{"formula": "single H adatom on clean NiSi(010) (Pnma setting with b as the shortest axis)", "xc": "r2SCAN+rVV10", "remark": "probably depends on the cell's size; the thin slab distorts; the surface is metastable, as it has a lower form", "closest Si separation at the energetically most favourable adsorption site [Å]": 1.50, "elevation above the unadsorbed surface's outermost atom at the energetically lowest site [Å]": 1.47, "QTAIM (Bader) charge at the minimum-energy site [e]": -0.67, "size of the adatom's Hirshfeld spin moment at its lowest-energy binding site [μB]": 0.00}